Simulation summary

We ran r2SCAN on the (01-12) surface of PtTe5 in P-3m1 (remark: perhaps lowered by a distortion) and found that its surface energy γ is 0.27 J/m².
When tetragonal Mg<sub>3</sub>Ag<sub>6</sub>Zn in P4mm is calculated with r2SCAN, the ratio of the second-largest to the largest principal plasma energy is 1, the solar absorptivity of a planar surface is 16 %, the daylight transmittance at a film thickness of 200 nm is 0.00 %, the LSPR quality factor −ε′/ε″ (λ = 555 nm) is 0.90, the reflectance R at λ = 555 nm is 66 % and the polarization contrast in reflectance at 555 nm is 8 points.
When tetragonal Ag<sub>2</sub>MnGeSe<sub>4</sub> in I-4 is calculated with r2SCAN, for one domain at 0 K, the absolute value of the piezoelectric charge constant d<sub>33</sub> along the c axis is 0.0 pC/N.
We ran B3LYP on tetragonal LiSrN in P4<sub>2</sub>/mmc and found that its net magnetization is 0.00 μB per atom.
We ran r2SCAN on tetragonal Cd<sub>2</sub>SeS in I-42d (temperature: 300) and found that its phonon thermal conductivity κ<sub>ph</sub> in the direction where it is highest, from the Boltzmann equation with r2SCAN at 300 K is 7.75 W/(m K), its isotope-pure κ<sub>ph</sub> at T = 300 K, averaged over directions (BTE, r2SCAN) is 7.89 W/(m K), its 4-phonon to total scattering rate ratio for heat-carrying modes (phonon BTE, r2SCAN, 300 K) is 36.8 %, its phonon mean free path at which the normalized cumulative κ<sub>L</sub> reaches 0.5 (BTE with r2SCAN, T = 300 K) is 229.0 nm, its κ<sub>ph</sub>,a (300 K, r2SCAN BTE) is 7.73 W/(m K) and its κ<sub>L</sub> along b at 300 K (r2SCAN, phonon BTE) is 7.73 W/(m K).
When Sr<sub>3</sub>Tm<sub>2</sub>Ge<sub>3</sub>O<sub>12</sub> garnet is calculated with HSE06 (remark: 4f levels left out), the calculated electronic band gap is 5.08 eV.
We ran HSE06 on tetragonal Ag<sub>2</sub>MgGeSe<sub>4</sub> in I-4 and found that its calculated min. direct gap is 1.58 eV.
When tetragonal RbPb<sub>2</sub>Sn<sub>2</sub> in I4/mmm is calculated with r2SCAN+rVV10, the theoretical density is 7.06 g cm⁻³, the cohesive energy E<sub>c</sub> is 2.94 eV per atom and the DOS at the Fermi level is 0.49 per eV per atom.
When orthorhombic CaGa in Cmcm is calculated with r2SCAN+rVV10, the bulk modulus B is 40 GPa.
When hexagonal Ti<sub>3</sub>RhC<sub>2</sub> in P6<sub>3</sub>/mmc is calculated with linear response in r2SCAN, the electron-phonon coupling constant λ is 0.25.
We ran HSE06 on monoclinic palladium(II) sulfate (PdSO<sub>4</sub>) in C2/c and found that its lattice contribution to the a-axis thermal conductivity at 300 K (HSE06 + BTE) is 9.78 W/(m K), its lattice thermal conductivity along the b axis at 300 K from the Boltzmann transport equation with HSE06 is 4.60 W/(m K), its lattice thermal conductivity along the c axis at 300 K (BTE, HSE06) is 8.56 W/(m K), its phonon mean-free-path at a normalised accumulated thermal conductivity of 0.5 at 300 K (Peierls–Boltzmann equation, HSE06) is 53.9 nm, its isotopically pure mean κ<sub>L</sub> at 300 K (HSE06, BTE) is 7.59 W/(m K) and its HSE06-BTE ratio of four-phonon to total scattering for heat-conducting modes at T = 300 K is 29.5 %.
We ran r2SCAN+rVV10 on a (11-21)-oriented trigonal CsSn<sub>6</sub>Te<sub>8</sub> surface in P-3 and found that its surface energy γ is 0.31 J/m².